Simulation summary

At the EAM (force field) level, Fe₅Pt₄ [I4/mmm] shows a Hill-averaged shear modulus G_H of 48.31 GPa, an isotropic Young's modulus in the Voigt–Reuss–Hill (VRH) scheme of 133.7 GPa, a C11 of 287.2 GPa, a C12 of 95.13 GPa, a C13 of 175.5 GPa and a C33 of 268.2 GPa.
According to HSE06, neutral Sb_Ga (site 2 of 4) in InGa₄AlSb₆ [Pm] (24-atom cell) has a computed occupied-unoccupied gap of 0.000 eV.
At the PET-OMat-S+D3(BJ) (machine-learned potential) level, Cd5S2Te3 [Imm2] shows a bulk modulus K of 45 GPa.
According to PET-OMAD-S+D3(BJ) (machine-learned potential), SrCaAuN [Cmcm] (remark: without LO-TO splitting) has a maximum zone-center phonon frequency (no LO-TO splitting) of 432 cm-1.
At the PBEsol level, neutral Hfᵢ in Hf₆N₅ [C2/m] (33-atom cell, N-rich) shows a ΔE_f of 14.08 eV.
According to vdW-DF2, a NiCu₂Al(100) slab [I4/mmm] (3.5 Å film) (remark: doubtful: it includes the strain energy of another functional's geometry) has a surface energy σ of 1.20 J m⁻².
According to PBEsol, Ge_Ga in ordered CuIn₀.₅Ga₀.₅O₂ [P3̄m1] (1 in 4) has a substitution energy of 1.62 eV.
According to r2SCAN, neutral v_W in WPt₅ [R32] (24-atom cell) has an electronic density of states near the Fermi level (within about 0.4 eV) of 0.862 states/eV per atom.
At the PBEsol level, CaIrIn₄ [Pmma] shows an electronic density of states near the Fermi level (within about 0.4 eV) of 0.264 states/eV per atom.
At the HSE06 level, a Mg₂Cr₂O₇(110) slab [C2/m] (9.9 Å film) (remark: doubtful: it includes the strain energy of another functional's geometry) shows a surface energy σ of 0.18 J m⁻².
At the TM level, neutral Ag_Au (site 2 of 2) in Au₆AgSn [P6̄m2] (24-atom cell, from the pure elements) (remark: doubtful: it includes the strain energy of another functional's geometry) shows a ΔE_f of -0.08 eV.
According to HSE06, Sr2CaLaTe4 [P2/m] has a bulk modulus K of 41 GPa.
At the SCAN level, In6TaVO8 [Pmm2] shows an average electron effective mass of 0.86 m₀.
According to PBEsol+DMFT, Mn_Co (site 2 of 3) in RuCo₅Cu₂ [P6̄m2] (20% Mn) has a maximum PM-phase persistent d-shell moment of 0.724 μ_B and a max. instantaneous d moment of 2.220 μ_B.
According to optPBE-vdW, ordered Sr₃.₅Ca₀.₅NiS₆ [R32] (remark: doubtful: it includes the strain energy of another functional's geometry) has a ΔE_mix vs. R3̄c Ca₄NiS₆ and R3̄c Sr₄NiS₆ of -10.40 meV per atom.
At the PBEsol+DMFT level, Ni₅SnSe₂ [Fmmm] shows a maximum PM-phase persistent d-shell moment of 0.103 μ_B, a max. instantaneous d moment of 1.020 μ_B and a m*/m_band of 1.426.
According to MACE-MPA-0 (machine-learned potential), neutral As_In (site 5 of 5) in In₅AlAs₆ [P3m1] (36-atom cell, from the pure elements) has a ΔE_f of 1.42 eV.
According to MACE-MPA-0+D3(BJ) (machine-learned potential), neutral v_Se (6-fold site) in a sheet of Mg₂Al₂S₂Se₃ (36-atom cell, from the pure elements) has a ΔE_f of 3.39 eV.
According to BEEF-vdW, Sr3CaAg8Al8 [I4mm] (remark: doubtful: it includes the strain energy of another functional's geometry) has a ΔE_mix vs. P4/nmm SrAg₂Al₂ and P4/nmm CaAg₂Al₂ of 0.453 meV per atom.
According to PET-OMat-S (machine-learned potential), neutral Cu_Pd (site 1 of 5) in MnPd₁₄Cu [P4/mmm] (32-atom cell, from the pure elements) has a ΔE_f of -0.27 eV.
At the HSE06 level, Cs₂CaCdI₆ [P3̄m1] shows a computed direct band gap of 3.396 eV.
At the PBEsol level, Ga_Co in CoNiB [Fdd2] (1 in 8) shows a substitution energy of 0.76 eV.
According to r2SCAN, Co_Pt (next to 4 Mg and 8 Pt) in MgPt₆Bi [P4/mmm] (1 in 24) has an electronic density of states near the Fermi level (within about 0.4 eV) of 0.417 states/eV per atom, an electron spin polarization in an energy window around E_F of -4.29 %, a net spin magnetic moment per cell of 3.498 μ_B and a highest spin magnetic moment among all atomic sites of 2.225 μ_B.
At the PBEsol level, a Cu₅P₂(110) slab [Ibam] (10.2 Å film) shows an electronic density of states near the Fermi level (within about 0.2 eV) of 0.371 states/eV per atom.